Simulation summary

When a free-standing (010) slab, 0.64 nm thick, of Cu-Al compound Cu3Al [Pmmn] (a shorter than b, 5 atomic layers, Al/Cu-terminated on both faces) is calculated with PBEsol on rescaled r2SCAN geometries (remark: not checked against measurements), the energy per atom relative to the bulk crystal at 0 K (excess atoms referenced to Al metal) is 0.369 eV atom⁻¹ and the surface energy per nominal area at 0 K (excess atoms referenced to Al metal) is 1.58 J/m².
When a free-standing (110) slab, 1.18 nm thick, of hafnium silicide (HfSi2) [Cmcm] (20 atomic planes, both surfaces truncated at the Si plane 0.38 Å above the next Si plane) is calculated with PBEsol on rescaled r2SCAN geometries (remark: not checked against measurements), the energy ΔE above the bulk crystal at T = 0 K with diamond-phase Si as the reservoir for atoms in excess of stoichiometry is 0.293 eV atom⁻¹ and the 0 K surface excess energy per nominal area with a diamond-cubic silicon reservoir for off-stoichiometric atoms is 1.74 J/m².
When a free-standing [110] NW (diameter 1.02 nm) of tantalum nitride (TaN) [Fm-3m] (modeled as a periodic Ta12N12 cell of 24 atoms) is calculated with r²SCAN (remark: not checked against measurements; magnetic here, unlike the bulk, perhaps spuriously), the energy ΔE above the bulk crystalline phase (T = 0 K) is 0.409 eV atom⁻¹ and the excess energy normalized by the nominal surface area at 0 K is 1.57 J/m².
When a free-standing [100] NW (diameter 0.73 nm) of Ni [Fm-3m] (14-atom repeat unit) is calculated with RPBE on rescaled PBEsol geometries (remark: not checked against measurements), the energy ΔE above the bulk crystalline phase (T = 0 K) is 0.810 eV atom⁻¹ and the excess energy normalized by the nominal surface area at 0 K is 2.17 J/m².
We ran PBEsol on rescaled r2SCAN geometries on a free-standing (10-10) slab, 0.43 nm thick, of Cu-Al compound Cu2Al3 [P-3m1] (4 atomic layers, symmetric Al termination) (remark: not checked against measurements) and found that its energy per atom relative to the bulk crystal at 0 K (excess atoms referenced to Al metal) is 0.580 eV atom⁻¹ and its surface energy per nominal area at 0 K (excess atoms referenced to Al metal) is 1.36 J/m².
We ran RPBE on rescaled r2SCAN geometries on a free-standing 0.79 nm diameter [110] nanowire of Al3Zr [I4/mmm] (D023 structure, 16 atoms per repeat, as Al12Zr4) (remark: not checked against measurements; run without spin, though it may be magnetic) and found that its energy ΔE above the bulk crystalline phase (T = 0 K) is 0.823 eV atom⁻¹ and its excess energy normalized by the nominal surface area at 0 K is 1.47 J/m².
We ran PBEsol on rescaled r2SCAN geometries on a free-standing [10-10] NW (diameter 0.44 nm) of Pt-Al compound Pt2Al3 [P-3m1] (modeled as a periodic Al4Pt3 cell of 7 atoms) (remark: not checked against measurements; partly reconstructed from the ideal cut) and found that its energy per atom relative to the bulk crystal at 0 K (excess atoms referenced to Pt metal) is 1.557 eV atom⁻¹ and its surface energy per nominal area at 0 K (excess atoms referenced to Pt metal) is 1.73 J/m².
We ran PBEsol on rescaled r2SCAN geometries on a free-standing [110] NW (diameter 0.48 nm) of tantalum silicide (Ta2Si) [I4/mcm] (modeled as a periodic Ta6Si4 cell of 10 atoms) (remark: not checked against measurements) and found that its energy ΔE above the bulk crystal at T = 0 K with diamond-phase Si as the reservoir for atoms in excess of stoichiometry is 2.230 eV atom⁻¹ and its 0 K surface excess energy per nominal area with a diamond-cubic silicon reservoir for off-stoichiometric atoms is 2.72 J/m².
When a free-standing (10-10) slab, 1.78 nm thick, of Ti [P63/mmc] (14 atomic layers thick, outermost Ti layer on each side 0.85 Å from the subsurface layer before relaxation) is calculated with PBEsol on rescaled r2SCAN geometries (remark: not checked against measurements), the energy ΔE above the bulk crystalline phase (T = 0 K) is 0.263 eV atom⁻¹ and the excess energy normalized by the nominal surface area at 0 K is 2.22 J/m².
When a free-standing (001) slab, 1.75 nm thick, of titanium silicide (TiSi) [Pnma] (28 atomic layers, both surfaces Si/Ti-terminated and cleaved 1.13 Å above the next Si/Ti layer) is calculated with RPBE on rescaled r2SCAN geometries (remark: not checked against measurements), the energy ΔE above the bulk crystalline phase (T = 0 K) is 0.187 eV atom⁻¹ and the excess energy normalized by the nominal surface area at 0 K is 1.73 J/m².
When a free-standing 1.1 nm thick (001) film of ZrSi2 [Cmcm] (6 atomic layers) is calculated with RPBE on rescaled r2SCAN geometries (remark: not checked against measurements), the energy ΔE above the bulk crystalline phase (T = 0 K) is 0.256 eV atom⁻¹ and the excess energy normalized by the nominal surface area at 0 K is 1.33 J/m².
When a free-standing 0.22 nm thick (0001) film of TaSi2 [P6222] (1 atomic layer) is calculated with r²SCAN (remark: not checked against measurements; the relaxation wasn't fully converged; magnetic here, unlike the bulk, perhaps spuriously; the density wasn't fully converged), the energy ΔE above the bulk crystalline phase (T = 0 K) is 2.117 eV atom⁻¹ and the excess energy normalized by the nominal surface area at 0 K is 2.57 J/m².